Computed values

When MgZr3N in Pmmm (at 4 GPa) is calculated with PBEsol (remark: without LO-TO splitting), the highest zone-center phonon frequency is 603 cm⁻¹.
We ran r²SCAN on V5Pd in Cmmm (-2.25% uniaxial strain along [001], other dimensions held) (remark: without LO-TO splitting) and found that its highest zone-center phonon frequency is 302 cm⁻¹.
We ran BEEF-vdW on H2Hg2O3 in P-3m1 (remark: without LO-TO splitting) and found that its highest zone-center phonon frequency is 3726 cm⁻¹.
When HfCo2Ag in P4/mmm is calculated with PET-OMat-S (machine-learned potential) (remark: without LO-TO splitting), the highest zone-center phonon frequency is 233 cm⁻¹.